Simulation summary

Task: estimate the r2SCAN ΔSCF on r2SCAN+rVV10 geometries result for a surface Ru atom (bonded to 9 Ru, and to F of the adsorbate; level with the adsorbate-free surface's top heavy atom) beside intact adsorbed CF2 on pristine ruthenium (0001) substrate (adsorbate coverage of 0.99 per nm²) (remark: its lab check passed, but had no case like this).
Answer: binding energy of the Ru 3d5/2 photoemission line (zero at the Fermi level, calibrated using one measured line) 279.68 eV, Ru 3d5/2 core-level shift with respect to the substrate line -0.31 eV, initial-state Ru 3d5/2 chemical shift referenced to the substrate signal -0.23 eV and Ru 3d5/2 XPS shift due to final-state effects, measured from the substrate's own peak -0.08 eV